purple gold [#225], B bound to the Al vacancy, B coordinated by 7 Al + 1 Au, with an Au_Al antisite, including the vacancy formation energy, μ_B from α-rhombohedral B, μ_Al of elemental Al
functional: r2SCAN+rVV10 on rescaled r2SCAN geometries
remark: not checked against measurements
solution energy E_sol excluding zero-point energy: 2.45 eV

amorphous ternary oxide containing indium and zinc in a mole ratio of 5 to 1, O atom (bonded to 4 In; 3.18 Å from the defect) at an O vacancy holding one H (charge +1; as H on metal; the missing O was bonded to 3 In; nearest metals In at 1.9 Å, In at 2.0 Å, In at 2.1 Å, In at 3.6 Å and In at 3.7 Å)
functional: HSE06 on r2SCAN geometries
remark: such values missed their lab check; a learned potential made the glass; the sign means little, as η is near 1
¹⁷O quadrupolar coupling constant C_Q: 2.11 MHz

amorphous ternary oxide containing gallium and zinc in a mole ratio of 2 to 1, Zn atom (neighbours O at 1.91, 1.96, 1.98 and 2.14 Å; nearest metal Ga at 3.17 Å; 2.46 Å from the defect) at interstitial H (charge +1; as a hydroxyl; nearest metals Ga at 2.4 Å, Zn at 2.5 Å, Zn at 2.6 Å, Ga at 2.8 Å and Ga at 3.1 Å)
functional: HSE06 on r2SCAN geometries
remark: such values missed their lab check; a learned potential made the glass
⁶⁷Zn NMR quadrupolar coupling parameter C_Q: -23.4 MHz
quadrupolar asymmetry parameter η_Q: 0.85

single W adatom at a close-packed step on the Rh(100) surface
functional: PBEsol
remark: the same calculation in r2SCAN+rVV10 missed its lab check on barriers; the adatom is metastable, as it's lower once it enters or rearranges the surface
diffusion barrier for hops on the terrace above the step: 1.671 eV
diffusion barrier for hopping along the lower step edge: 1.061 eV
downhill hopping barrier across the step, from the upper edge: 2.252 eV
Ehrlich-Schwoebel (ES) barrier, hopping mechanism, as descent saddle minus terrace saddle: 0.920 eV
activation energy for step descent via the exchange mechanism, starting at the upper edge: 0.508 eV
Ehrlich–Schwöbel barrier via atomic exchange (saddle-point energy at the step minus that on the terrace): -0.825 eV

Ruddlesden-Popper Sr5Ti4O13, (001) film clamped to the lattice of LaNiO3, space group Ccce, the ideal Ruddlesden-Popper cell's axes a ≤ b
functional: r2SCAN+rVV10
remark: this method missed its lab check; r2SCAN+rVV10 missed a lab check of how strain shifts anatase's soft mode
wavenumber of the soft transverse optical phonon polarised along a: 139 cm⁻¹
wavenumber of the soft transverse optical phonon polarised along b: 139 cm⁻¹
frequency of the soft mode polarized along c: 145 cm⁻¹
soft-mode dielectric strength normalised to the sum over all polar phonons (E ∥ a): 0.17
soft-mode share of the b-axis lattice permittivity: 0.17
fraction of the c-axis ionic permittivity due to the soft mode: 0.11

antipolar orthorhombic (Pbca) Hf0.25Zr0.75O2 with Sr on 6.25% of the cation sites and compensating vacancies on 3.12% of the O sites, stress-free, one quasi-random Zr23Hf7Sr2O62 cell
functional: r2SCAN+rVV10
volume per cation: 33.99 Å^3

Ga-doped anatase TiO2 (3 Ga substituting for Ti and 1 interstitial Ga per 16 formula units), lowest-energy configuration found, zero stress, space group P1, axes of the ideal anatase cell with a ≤ b
functional: r2SCAN+rVV10
remark: this method missed its lab check; the cell is polar, so this may be a frozen ferroelectric's response
soft-mode share of the b-axis lattice permittivity: 0.11
fraction of the c-axis ionic permittivity due to the soft mode: 0.11

amorphous ternary oxide containing gallium and zinc in a mole ratio of 1 to 1, Zn atom (neighbours O at 1.87, 1.89 and 2.02 Å; nearest metal Zn at 2.65 Å; 2.58 Å from the defect) at interstitial H (charge +1; as a hydroxyl; nearest metals Zn at 2.2 Å, Ga at 2.3 Å, Zn at 2.4 Å, Zn at 2.6 Å and Ga at 2.6 Å)
functional: HSE06 on r2SCAN geometries
remark: such values missed their lab check; a learned potential made the glass
⁶⁷Zn NMR quadrupolar coupling parameter C_Q: 47.4 MHz
quadrupolar asymmetry parameter η_Q: 0.80

the product complex of the gas-phase protolysis Pt(NH2)3F3 + NH3 → Pt(NH2)4F2 + HF, singlet
functional: ωB97X-D3(BJ)
remark: spin-contaminated
hydrogen–fluorine distance for the bond that the reaction forms: 0.99 Å
H–F Mayer BO (bond made in the reaction): 0.79

niobium disilicide [#180], Rh atom occupying a Si lattice site
functional: optB86b-vdW on r2SCAN geometries
remark: not checked against measurements
solution energy of Rh relative to bulk Rh and bulk Si: 1.09 eV

reaction MoH2Cp2* → MoH2(cyclo[CCHCHCHCH])(Cp)* + H* on Mo(110) precovered with 6.8 O per nm², in-plane cell area 1.75 nm²
functional: harmonic transition-state theory on r2SCAN+rVV10//rev-vdW-DF2
remark: the same calculation in rev-vdW-DF2 missed its lab check on clean surfaces' barriers; may be too fast, as any rise to the separated fragments isn't counted
log10(reaction probability per collision from the gas) at 300 °C, site blocking by the layer ignored: 0.0

ordered Hf0.5Zr0.5O2 [#7], Sc–La defect pair (Sc_Hf–La_Zr), polar orthorhombic phase, Hf and Zr in alternate (001) planes, charge -1, spin 1/2, about C1 symmetry, nucleus: O with 1 O at 2.09 Å, 1 Hf at 2.16 Å, 2 Zr at 2.18 to 2.23 Å and 1 Sc at 2.40 Å, 2.09 Å from the atom with the most spin
functional: DD-PBE0 on HSE06 geometries
remark: this charge is never the stable one
isotropic hyperfine interaction with the oxygen-17 nucleus: -71.4 MHz
anisotropic part b of the ¹⁷O hyperfine interaction (A∥ = a_iso + 2b): -63.3 MHz
¹⁷O C_Q: -6.01 MHz
spin density integrated over the atom's Voronoi cell: 0.388 electrons

diamond-cubic Ge [Fd-3m], C on Ge's site next to Si on Ge's site, at the measured lattice, charge 0, C3v symmetry
functional: PBEsol
length of the Si–C bond at the defect center in a supercell of 64 lattice sites with single-k-point sampling: 1.983 Å

reaction Ru(CH2CHCHCH2)(PhEt)* + O* → Ru(CH2CHCCH2)(PhEt)* + OH* on Ru(10-15) precovered with 5.9 O per nm², 1.69 nm² cell, PhEt: ethylbenzene
functional: rev-vdW-DF2
remark: this method missed its lab check on clean surfaces' barriers; the layer rearranges into a higher form than its reference, and a lower one may exist; the search may have missed a lower arrangement of the layer; the clean surface's cell may differ in width
difference in gas-referenced transition-state energy between the covered and clean surfaces (covered − clean): 1.96 eV

5-layer stack of H-MoTe2 in AbA BcB AbA BcB CaC stacking, bottom-up stacking notation, uppercase anions
functional: rev-vdW-DF2 with spin-orbit coupling
remark: not checked against measurements
absolute K-point VBM position (referenced to the vacuum above): -4.956 eV
fraction of the VBM state localized on layer 1 from the bottom: 0.00 %
fraction of the VBM state localized on layer 2 from the bottom: 0.00 %
fraction of the VBM state localized on layer 3 from the bottom: 0.00 %
fraction of the VBM state localized on layer 4 from the bottom: 2 %
fraction of the VBM state localized on layer 5 from the bottom: 98 %

added Ta atom in a-ZrB2, largest-void insertion with ionic relaxation, mean of the per-site values
functional: r2SCAN
remark: a learned potential made the glass
net Bader charge on Ta in the relaxed resting position: 0.72 e
Bader volume of Ta at its equilibrium site: 15.9 Å^3
μ(Ta) at the equilibrium site: 0 μ_B
shortest Ta–X distance (X = any atom), relaxed geometry: 2.22 Å

amorphous In-Ga oxide (In:Ga = 2:1), In atom (bonded to 5 O; 3.60 Å from the defect) at interstitial H (charge -1; as H on metal; nearest metals Ga at 1.6 Å, In at 2.1 Å, In at 2.6 Å, In at 3.2 Å and In at 3.5 Å)
functional: LAK on r2SCAN geometries
remark: such values missed their lab check, which had only other elements; a learned potential made the glass; usually not the lowest form at this charge
¹¹⁵In nuclear quadrupole coupling constant (C_Q): 302 MHz

Mo3Al [#223], freestanding NW (wire axis ∥ [110], D = 0.44 nm), 7 atoms/cell, cell formula Al2Mo5, 300 K, I ∥ wire axis
functional: PBEsol on rescaled r2SCAN geometries
remark: not checked against measurements; functionals differ widely on its moments; very sensitive to the Fermi level
ballistic Landauer conductance: 0.520 G₀
ballistic conductance per unit area: 0.269 ×10¹⁵ S/m²
ballistic conductance per unit area normalised by its bulk value: 0.554
bulk-normalized conductivity (CRTA, same τ as bulk): 0.215
max(G_up, G_down)/G_total in the ballistic limit: 83 %

ZrF adsorbed on Si-terminated ZrSi2(021) (c < a < b)
functional: rev-vdW-DF2
net Bader charge of the adsorbate: 0.86 e
ΔΦ_ads at an area of 0.92 nm² per adsorbate: 0.29 eV
highest harmonic wavenumber of the adsorbate: 616 cm⁻¹

adsorbate-free Ge-terminated Si(001) surface with 2×1 periodicity, neutral As atom on Si's site, A = 2.36 nm² per surface cell
functional: RPBE//r2SCAN+rVV10
remark: r2SCAN+rVV10 missed its lab check; may include the trapping of the dopant's carrier; the reference's carrier lies at the surface, so it depends on that one's depth
layer-9-to-layer-2 segregation energy, negative values favour segregation: -0.58 eV

amorphous ternary oxide containing indium and gallium in a mole ratio of 1 to 5, O atom (bonded to 1 In and 2 Ga; 2.54 Å from the defect) at interstitial H (charge -1; as a hydroxyl; nearest metals Ga at 2.5 Å, Ga at 2.5 Å, Ga at 2.6 Å, Ga at 2.6 Å and Ga at 3.0 Å)
functional: HSE06 on r2SCAN geometries
remark: such values missed their lab check; a learned potential made the glass; metals trap two of the electrons, and in HSE06 such forms are almost never as stable as charge +1; the sign means little, as η is near 1
¹⁷O quadrupolar coupling constant C_Q: 5.21 MHz

titanium disilicide [#70], Ar interstitial defect, Ar replaces Si and the displaced Si goes off-lattice (lowest-energy site), 5 Ti/10 Si neighbours, vs. Ar gas
functional: r2SCAN
remark: not checked against measurements; the small cell strains the interstitial, raising its energy
solution energy E_sol excluding zero-point energy: 8.43 eV
solution energy E_sol including zero-point energy: 8.47 eV

decomposition of surface-bound IrCl3 to surface-bound IrCl2 and Cl on Ir(111) with 15.5 coadsorbed Zn atoms per nm², in-plane cell area 1.03 nm²
functional: RPBE//rev-vdW-DF2
remark: it may split as it lands
E_TS − E_IS, with the adsorbed reactant as initial state: 0.32 eV

zinc-blende gallium(III) arsenide [#216], H–vacancy defect pair (H_i–V_Ga), total magnetization (μB): 1 for q = -1, 0 for q = -2
functional: HSE06
remark: such values missed their lab check
relaxation energy in charge state -1, from the equilibrium geometry of charge state -2: 0.12 eV
Huang–Rhys factor in charge state -1, starting from the geometry of charge state -2: 8.5
effective mode energy in charge state -1, one-dimensional -1/-2 configuration coordinate: 12 meV
relaxation energy in charge state -2, from the equilibrium geometry of charge state -1: 0.15 eV
Huang–Rhys factor in charge state -2, starting from the geometry of charge state -1: 10
effective mode energy in charge state -2, one-dimensional -1/-2 configuration coordinate: 13 meV